Computed values

## Be4SeTe3(100) [No. 115], terminated by Be2TeSe over Be2Te2, from the bulk band edges
r2SCAN results
electron affinity: 3.11 eV

## Ca2Fe7O11(110) [No. 12], terminated by O (out of FeO2) over Fe, from the bulk band edges
HSE06 results
electron affinity: 3.35 eV

## HfO4Zr(101) [No. 109], terminated by 2 O over 2 O and Hf3Zr, from the bulk band edges
HSE06 results
electron affinity: 2.35 eV

## H7K2O9P3(101) [No. 2], terminated by H (out of HO) over O, H, HO, P, O (out of HO) and P, from the bulk band edges
r2SCAN results
electron affinity: -0.01 eV